We ran PET-OMAD-S (machine-learned potential) on TlHfS2Cl (#11) (+3% axial strain in the [010] direction) and found that its strain energy is 5.225 meV atom⁻¹ and its stress along the uniaxial loading direction (positive for tension) is 2.173 GPa.